Y2GeI2 [R-3m, rhombohedral] / HSE06 (remark: with a gap too narrow to bar tunnelling) / n-channel DIBL coefficient: 71 mV/V / SS (nFET): 72 mV per decade